compound, symmetry, case, theory, remark, "change in the work of rigid separation from the pure host value, per hafnium atom [eV]", "critical stress σ_c for rigid cleavage, estimated at the r²SCAN peak-stress opening [GPa]", "relative change in maximum cleavage stress with respect to the pristine crystal, estimated at the separation where the r²SCAN traction peaks [%]"
cubic copper (Cu), Fm3̄m, "cleavage through a sheet of Hf on Cu sites in the (111) plane, 4.52 Hf atoms/nm² (1 per 4 primitive surface cells), charge-neutral supercell, cleaved between atomic layers 2.06 Å apart", PBEsol on rescaled r2SCAN geometries, not checked against measurements, -0.26, 22.1, -6.6
cubic aluminium (Al), Fm3̄m, "cleavage through a sheet of Hf on Al sites in the (111) plane, 3.63 Hf atoms/nm² (1 per 4 primitive surface cells), charge-neutral supercell, cleaved between atomic layers 2.30 Å apart", r2SCAN+rVV10 on r2SCAN geometries, not checked against measurements, 0.44, 15.2, 8.4